Calculated properties

formula & space group & theory & result \\
\hline
monoclinic sodium silver gallium fluoride NaAg2GaF8 & No. 12 & r²SCAN shifted to the HSE06 gap & threshold energy for direct absorption of 1 per micrometer 2.87 eV; calculated absorption edge offset above E_g 0.03 eV; threshold energy for direct absorption of 10 per micrometer 2.98 eV; α_direct at λ = 589 nm 0.00 per μm; limiting efficiency of a 0.5-micrometre-thick solar cell based on the direct absorption spectrum 6.1 % \\
SrY2Pt9 & R-3m & r2SCAN meta-GGA & ⟨ε_2^inter⟩ (800–2500 nm) 44 \\
tetragonal strontium actinium copper fluoride SrAcCu2F8 & No. 82 & r2SCAN meta-GGA & cell volume per atom 15.3 Å^3/atom \\
rhombohedral In2LiS3Br & No. 166 & r2SCAN meta-GGA & number of electrons in occupied 5s states per In atom 0.9; centroid of the occupied In 5s PDOS (E_VBM = 0) -5.56 eV; number of electrons in occupied 5p states per In atom 1.5; number of electrons in occupied 3p states per S atom 4.8; centroid of the occupied S 3p PDOS (E_VBM = 0) -1.73 eV; number of electrons in occupied 4p states per Br atom 5.4 \\
PbMnTeO6 & P312 & r²SCAN+U & conduction-band effective mass parallel to the ab plane 1.6 m₀; electron effective mass m_e* along the c direction 2.1 m₀ \\
rhombohedral scandium magnesium boride ScMgB & No. 166 & r2SCAN meta-GGA & imaginary dielectric function ε_2 (interband only) at 3 eV 6.7; imaginary dielectric function ε_2 (interband only) at 5 eV 5.5 \\
orthorhombic scandium cobalt silicide Sc2CoSi2 & No. 55 & r2SCAN meta-GGA & average spin moment per Co atom including induced moments 0.45 μB \\
TbPdSb & P63/mmc & r2SCAN meta-GGA & imaginary dielectric function ε_2 (interband only) at 3 eV 10; imaginary dielectric function ε_2 (interband only) at 5 eV 8.9 \\
orthorhombic barium thulium gold telluride BaTmAuTe3 & No. 63 & r²SCAN+rVV10 & energy spacing of the two uppermost valence bands 0.11 eV \\
tetragonal ordered Zr0.5Ti1.5Mn & No. 123 & r2SCAN meta-GGA & R(450 nm) 53 %; R(550 nm) 54 %; R(633 nm) 54 %; R(650 nm) 55 % \\
rhombohedral strontium lead telluride SrPbTe2 & No. 166 & r²SCAN+rVV10 & hole effective mass in the ab plane 0.42 m₀; c-axis hole mass m_h,c 0.71 m₀ \\
triclinic cesium manganese vanadium oxide Cs3Mn3V4O16 & No. 2 & r²SCAN+U & width of the fully spin-polarized energy window below the VBM 1.49 eV; opposite-spin conduction band edge above the CBM 1.23 eV \\
C6H8KNO4 & C2/c & r²SCAN+rVV10 & hole DOS mass m_dh 16 m₀; N_V (300 K) 1.7e+21 per cm³; energy spacing of the two uppermost valence bands 0.00 eV \\
Ti4GaSnC2 & P-6m2 & r2SCAN meta-GGA & stiffness coefficient c11 309 GPa; stiffness coefficient c12 78.9 GPa; stiffness coefficient c13 71.4 GPa; stiffness coefficient c33 286 GPa; stiffness coefficient c44 109 GPa \\
monoclinic nickel sulfide Ni2S & No. 15 & r2SCAN meta-GGA & volume-normalized absorption cross section of a small nanosphere in water (400–700 nm) 20 μm²/μm³; volume-normalized absorption cross section of a small nanosphere in water (700–1350 nm) 6.8 μm²/μm³ \\
hexagonal Sr-Hg compound SrHg2 & No. 191 & r2SCAN meta-GGA & G 15.5 GPa; elastic modulus (E) 40.8 GPa; Poisson's ratio σ 0.32; theoretical density 9.45 g cm⁻³; incompressibility K 33.3 GPa; universal anisotropy 0.64 \\
MgMn3TiO8 & P1 & r²SCAN+U & NN Mn–O separation 1.84 Å; NN Ti–O separation 1.84 Å; NN Mg–O separation 1.94 Å \\
rhombohedral Ca-Zn compound Ca4Zn3 & No. 166 & r2SCAN meta-GGA & bandwidth of hyperbolic dispersion 0.00 eV; ⟨ε_2^inter⟩ (800–2500 nm) 49 \\
orthorhombic strontium zinc bismuth antimonide Sr2ZnBiSb & No. 36 & r²SCAN with spin–orbit coupling & SOC-induced valence-band spin splitting 89 meV; valence-band linear Rashba/Dresselhaus spin-splitting coefficient 1.5 eV Å; conduction band spin-splitting energy 14 meV; conduction-band spin-splitting constant α 0.73 eV Å \\
Ti2Nb3Pd & P-1 & r2SCAN meta-GGA & total magnetic moment per atom 0.02 Bohr magnetons per atom \\
hexagonal Th-Tc-Pb compound Th6TcPb2 & No. 189 & r2SCAN meta-GGA & imaginary dielectric function ε_2 (interband only) at 0.5 eV 144; imaginary dielectric function ε_2 (interband only) at 0.75 eV 86; imaginary dielectric function ε_2 (interband only) at 1 eV 63; imaginary dielectric function ε_2 (interband only) at 1.25 eV 42; imaginary dielectric function ε_2 (interband only) at 1.5 eV 36; imaginary dielectric function ε_2 (interband only) at 2 eV 22 \\
monoclinic CdSO4·H2O & No. 14 & r2SCAN meta-GGA & number of electrons in occupied 2p states per O atom 5.0; centroid of the occupied O 2p PDOS (E_VBM = 0) -3.12 eV \\
Lu4PdGa12 & Im-3m & r2SCAN meta-GGA & imaginary dielectric function ε_2 (interband only) at 3 eV 18; imaginary dielectric function ε_2 (interband only) at 5 eV 7.8 \\
cubic Ta-Mo-Fe compound TaMoFe4 & No. 216 & r2SCAN meta-GGA & G 113 GPa; elastic modulus (E) 286 GPa; Poisson's ratio σ 0.27; theoretical density 10.5 g cm⁻³; incompressibility K 204 GPa; universal anisotropy 0.02 \\